DFT results

According to HSE06, C1 Hf2 Pt6 (Fm$\bar{3}$m) has an electronic density of states near the Fermi level (within about 0.2 eV) of 0.450 states/eV per atom.
According to PBEsol, Pb1 Sc2 Zn5 (Amm2) (remark: doubtful: the average over energy may be far from the value at the Fermi level itself, and can even change the other way) has an electronic density of states near the Fermi level (within about 0.2 eV) of 0.432 states/eV per atom.
According to PBEsol, Cl6 Cs2 Na1 Sm1 (Fm$\bar{3}$m) (at 4 GPa) has an electronic density of states near the Fermi level (within about 0.2 eV) of 1.083 states/eV per atom, a spin polarization P close to the Fermi level of 100 % and a max. atomic spin moment m$_s$ of 5.027 μ_B.
According to PBEsol, Nb1 Pd4 Ta1 (Cmmm) ((001)-plane biaxial strain: -2%) has an electronic density of states near the Fermi level (within about 0.2 eV) of 0.583 states/eV per atom, a strain-induced change in total energy of 19.44 meV atom⁻¹ and a mean in-plane stress σ$_∥$ (positive = tensile) of -10.59 GPa.
At the r2SCAN level, Co2 Mn1 Ni3 (Amm2) shows an electronic density of states near the Fermi level (within about 0.2 eV) of 0.641 states/eV per atom, a spin polarization P close to the Fermi level of -56.12 % and a max. atomic spin moment m$_s$ of 3.516 μ_B.
According to MS2, C3 Ge3 Si4 (R3m) (at 6 GPa) has an electronic density of states near the Fermi level (within about 0.2 eV) of 0.146 states/eV per atom.
At the TPSS level, AlB2-type HfB2 (P6/mmm) (+3% uniaxial strain along [1-100]) shows an electronic density of states near the Fermi level (within about 0.2 eV) of 0.108 states/eV per atom.
At the LDA level, Al1 Sc5 Zn4 (P4/mmm) shows an electronic density of states near the Fermi level (within about 0.2 eV) of 0.867 states/eV per atom.
At the r2SCAN level, C1 Hf1 Mo1 N1 (R3m) shows an electronic density of states near the Fermi level (within about 0.2 eV) of 0.374 states/eV per atom and an average band velocity magnitude at E$_F$ of 5.384 10⁵ m/s.
According to HSE06, Mg7 Tl1 (P$\bar{6}$m2) (remark: doubtful: the k-mesh, or the interpolation on it, may be too coarse) has an electronic density of states near the Fermi level (within about 0.2 eV) of 0.292 states/eV per atom.
According to PBEsol, B2 O6 Sn1 V1 (R$\bar{3}$) has an electronic density of states near the Fermi level (within about 0.2 eV) of 0.511 states/eV per atom, a spin polarization P close to the Fermi level of 100 % and a max. atomic spin moment m$_s$ of 0.852 μ_B.
At the PBEsol level, rock-salt ScP (Fm$\bar{3}$m) shows an electronic density of states near the Fermi level (within about 0.2 eV) of 0.131 states/eV per atom.
At the PBEsol level, Ir5 Pt3 (I$\bar{4}$m2) shows an electronic density of states near the Fermi level (within about 0.2 eV) of 1.270 states/eV per atom.
At the r2SCAN+SOC level, Ga6 Ni1 Sr1 (P4/mmm) shows an electronic density of states near the Fermi level (within about 0.2 eV) of 0.251 states/eV per atom.
According to SCAN, Ni2SiGe (Fm-3m) (at 8 GPa) has an electronic density of states near the Fermi level (within about 0.2 eV) of 0.306 states/eV per atom and an average band velocity magnitude at E$_F$ of 6.914 10⁵ m/s.
At the r2SCAN+SOC level, D0a Cu$_3$Ti shows an electronic density of states near the Fermi level (within about 0.2 eV) of 0.617 states/eV per atom.